Formula & Space group & Case & Method & Energy relative to the unstrained cell [meV/atom] & Mean in-plane stress, positive in tension [GPa] \\
\hline
GaIn$_2$O$_6$Sc & R3, #146 & under biaxial strain of +1.5% in the (10-10) plane & DFT-PBEsol & 3.865 & 3.780 \\
Al$_3$As$_2$Sb & I-4m2, #119 & under biaxial strain of -1% in the (001) plane & DFT-PBE & 1.547 & -0.982 \\